Computed values

| Compound | Symmetry | System | Method | Remark | Result | observed |
|---|---|---|---|---|---|---|
| NiCu5 | P-6m2 | - | PET-OMat-S (machine-learned potential) | - | E_form 0.01 eV atom⁻¹ | - |
| Br2ICl | C2/m | (001) plane strained biaxially by -1.5% | HSE06+D3 | - | calculated E_g (direct) 2.279 eV; E_strain 0.700 meV atom⁻¹; half-trace of the in-plane stress tensor (compression negative) -0.205 GPa | - |
| EuLa2Ga3 | P4/mmm | - | PBEsol | - | density 7.023 g/cm3; mean distance to the closest neighbouring atom 3.189 Å; unit-cell edge length a 3.694 Å; c lattice constant 11.07 Å; mean distance between the europium site and the 14 closest atoms 3.384 Å | - |
| BaPd2Pt2Ag | Imm2 | - | MS-B86bl | doubtful: it includes the strain energy of another functional's geometry | E_form -0.27 eV atom⁻¹ | - |
| LiCu3TiTe4 | P-43m | +3% biaxial strain in the (111) plane | r2SCAN | - | lowest optical phonon frequency at Γ (imaginary shown as negative) 60.15 cm⁻¹; ⟨ε_∞⟩ 8.241; isotropically averaged refractive index n(λ → ∞) 2.871 | - |
| Y2Ni2Al | Immm | - | HSE06 | - | average DOS within approximately ±0.2 eV of the Fermi level 0.471 states/eV per atom | - |
| Sr2AlBiO6 | I4/m | - | SCAN | doubtful | hole effective mass (harmonic mean over directions) 1.240 m0 | - |
| RbAlSiO4 | I-4 | - | PET-MAD-S 1.6 (machine-learned potential) | - | lowest optical phonon frequency at Γ (imaginary shown as negative) 46.50 cm⁻¹ | - |
| Y3AuAl3Si2 | P-62m | - | r2SCAN | - | volume per atom 19.8 A^3/atom | - |
| potassium azide | R-3m | - | LDA | - | ⟨ε_∞⟩ 2.232; isotropically averaged refractive index n(λ → ∞) 1.494; birefringence Δn (n_e − n_o) 0.379; lowest optical phonon frequency at Γ (imaginary shown as negative) 145.6 cm⁻¹ | KN3 (I4/mcm): electronic permittivity 2.3, size of the birefringence 0.14 (at 589 nm, approximate value) |
| AlZr | P-3m1 | - | r2SCAN | - | density 4.819 g/cm3; mean distance to the closest neighbouring atom 2.876 Å; unit-cell edge length a 3.174 Å; c lattice constant 9.340 Å; mean distance between the aluminum site and the 12 closest atoms 3.025 Å | AlZr (Cmcm): density 5.02 g/cm³ (X-ray density, Guinier X-ray diffraction) |
| Ti3Zn2Sn | P4/mmm | - | optB88-vdW | - | E_form -0.17 eV atom⁻¹ | - |